Computed values

| formula | case | theory | remark | relative stacking energy (AbbA BaC set to zero) [meV per unit cell] | distance from the top atomic plane of the lower layer to the bottom atomic plane of the upper layer [Å] | electrostatic potential jump from the vacuum below to the vacuum above [mV] |
|---|---|---|---|---|---|---|
| antiparallel bilayer of CdBr2 on InSe with its upper layer shifted 5/6 of the cell's long diagonal from AbbA AcB stacking | sites lettered from the bottom, anions in capitals, strained to a common lattice, AbbA BaC is at 1/3 | r²SCAN+rVV10 | not checked against measurements | 46.63 | 3.587 | 38.2 |